Simulation summary

Nb7Ge [Pm-3]; DFT-HSE06; N(E) within ~0.2 eV of EF: 0.666 states/eV per atom; G_Hill: 76.96 GPa; Hill Young's modulus EH: 202.7 GPa; C11: 285.3 GPa; C12: 133.8 GPa; C44: 77.81 GPa
CaAuAs [I41md]; DFT-r2SCAN; N(E) within ~0.2 eV of EF: 0.275 states/eV per atom; total energy with respect to the P-6m2 structure: 40.96 meV atom⁻¹
Al3LaMg4 [P4/mmm, No. 123], -3% biaxial strain in the (100) plane, other dimensions held; DFT (LDA); N(E) within ~0.2 eV of EF: 0.340 states/eV per atom
IrY4Se3 [Cmmm, No. 65], on the lattice of Y4IrS3; TM; N(E) within ~0.2 eV of EF: 0.602 states/eV per atom
Ti2MgC [R3m, No. 160]; r²SCAN+rVV10; N(E) within ~0.2 eV of EF: 0.634 states/eV per atom; mean magnitude of the group velocity on the Fermi surface: 3.048 10⁵ m/s
UGe3 [Pm-3m, No. 221]; TM; N(E) within ~0.2 eV of EF: 0.881 states/eV per atom; mean magnitude of the group velocity on the Fermi surface: 3.425 10⁵ m/s
CdMnSrP [P4/nmm, No. 129]; DFT-PBEsol; N(E) within ~0.2 eV of EF: 0.672 states/eV per atom; spin polarization ratio near the Fermi energy: -41.37 %; maximum site-projected spin moment: 1.374 μ_B
karelianite (V2O3), +1% biaxial strain in the (11-20) plane; r²SCAN+rVV10; N(E) within ~0.2 eV of EF: 0.473 states/eV per atom; spin polarization ratio near the Fermi energy: 100 %; maximum site-projected spin moment: 1.901 μ_B; strain energy per atom: 0.734 meV atom⁻¹; mean in-plane normal stress in the tension-positive convention: 2.034 GPa; vs experiment: unstrained V2O3 (R-3c): ordered moment 1.2 μB (for V)